{"formula": "WSi2", "sg": "No. 139", "case": "Mg on W's site at the stacking fault on (110), displacement vector 1/4[1-11]", "xc": "r2SCAN", "remark": "not checked against measurements", "segregation energy (on the site nearest the fault plane, negative if bound) [eV]": 0.060, "segregation energy (on the lowest site near the fault, negative if bound) [eV]": -0.230}
{"formula": "otherwise pristine 2×1-reconstructed silicon (001) surface", "case": "loss peak (mostly the Ge-H stretch of GeH bonded to three Si; the higher in wavenumber of 2 such) in the infrared difference spectrum (after less before, reacting groups only, field normal to the surface, 20 cm-1 line width) of the step H* + H* → H2(g) (at neighbouring atoms of two dimers in one row (Ge-H and Ge-H)), 2.4 nm² supercell", "xc": "r2SCAN+rVV10", "remark": "the product may have lower forms", "harmonic wavenumber [cm-1]": 2088}